We ran PBEsol+SOC on a Mg substitutional on Mn in AlB2-type MnB2 (site fraction 1/8) and found that its electronic density of states near the Fermi level (within about 0.4 eV) is 0.297 states/eV per atom, its total spin magnetic moment of the cell is 3.746 μ_B, its max. atomic spin moment m_s is 2.658 μ_B and its maximum magnitude of the site-projected orbital moment is 0.008 μ_B.
We ran r2SCAN on a Ge substitutional on Al (next to 2 Ir and 6 Rh) in monoclinic IrRh5Al6 (space group C2/m) (site fraction 1/18) and found that its electronic density of states near the Fermi level (within about 0.4 eV) is 0.369 states/eV per atom.
When Fe substituting for Co in Co2Pt3 (space group I4/mmm) (1 in 10) is calculated with HSE06, the electronic density of states near the Fermi level (within about 0.4 eV) is 0.320 states/eV per atom, the spin polarization near E_F is -28.93 %, the total spin magnetic moment of the cell is 28.02 μ_B and the max. atomic spin moment m_s is 3.655 μ_B.
We ran PBEsol on a neutral In vacancy in RhPdCuIn (space group F-43m) (32-atom cell) and found that its electronic density of states near the Fermi level (within about 0.4 eV) is 0.734 states/eV per atom.